Calculations on HfZnSi2 (space group Pmm2) with r²SCAN yield a formation enthalpy of -0.2 eV per atom.

Calculations on InBS3 (space group No. 169) with r2SCAN+rVV10 yield a net spin moment of 0.0 Bohr magnetons per atom.

With HSE06 fit to orders, we obtain for Mn2F5 (space group C2/m) (transition: Néel) a mean-field T_N from exchange constants fitted to magnetic orderings in HSE06 of 280 K, a Curie–Weiss temperature Θ_CW from a spin-model fit to HSE06 energies of magnetic orders of 171 K, a magnon bandwidth from HSE06 energy mapping of 63 meV and a magnon velocity from HSE06 energy mapping of 6.2 km s⁻¹. Measurements on Mn2F5 (phase not stated) find a Curie-Weiss temperature of -45 K (magnetic susceptibility).

Calculations on In2NiCaO5 (space group No. 26) with r2SCAN+U (remark: the magnetic order is undecided) yield a largest atomic magnetic moment of 1.71 μ_B, a magnetic polarization J of 0.00 T and an energy gain of the FM state over the most stable alternative spin configuration of -38 meV per magnetic atom.

Calculations on a (1 1 2)-oriented AlZnAu4Sc2 surface (space group No. 123) with r²SCAN yield a work function of 4.1 eV.

Calculations on Mo2AlCuN4 (space group No. 166) with r²SCAN yield an E_compound − E_competing phases of 70 meV/atom.

Calculations on SnY (space group No. 63) with r²SCAN yield a density of 6.26 g cm⁻³, an E_compound − E_competing phases of -17 meV/atom, a crystal binding energy relative to isolated atoms of 4.54 eV per atom and a density of states at the Fermi level of 0.53 per eV per atom.

Calculations on RuSrO5 (space group No. 14) with r²SCAN yield a density of 4.22 g cm⁻³, an E_compound − E_competing phases of 38 meV/atom and a crystal binding energy relative to isolated atoms of 4.70 eV per atom.

With r2SCAN+rVV10, we obtain for AgMn5As2 (space group No. 38) a V/N of 16 A^3/atom.

Calculations on MnMo2VB8 (space group No. 160) with r²SCAN yield a net spin moment of 0.2 Bohr magnetons per atom.

Calculations on MnSi2Bi (space group No. 63) with r2SCAN+rVV10 yield a net spin moment of 0.0 Bohr magnetons per atom.

Calculations on Sc2Te3 (space group No. 166) with r2SCAN+rVV10 yield a formation enthalpy of -1.4 eV per atom.

With r2SCAN+rVV10, we obtain for Ti4Te5 (space group No. 12) (without spin polarization) a V/N of 23 A^3/atom.

With r²SCAN, we obtain for Sn2AlCu (space group No. 2) a V/N of 25 A^3/atom.

Calculations on Bi3Mg5Ca (space group No. 149) with r²SCAN yield a density of 5.05 g cm⁻³, an E_compound − E_competing phases of 41 meV/atom, a crystal binding energy relative to isolated atoms of 2.38 eV per atom and a density of states at the Fermi level of 0.15 per eV per atom.

Calculations on CoAlB (space group Pmmm) with r²SCAN yield a largest atomic magnetic moment of 1.25 μ_B, a magnetic polarization J of 0.19 T, an unsigned degree of spin polarisation at E_F of 25 % and an energy gain of the FM state over the most stable alternative spin configuration of -16 meV per magnetic atom.